- InGa2AsNSb in P1: DFT-HSE06 (remark: doubtful: it includes the strain energy of another functional's geometry) mixing enthalpy with respect to Cm InGa2As2Sb and Cm InGa2N2Sb 10.66 meV/atom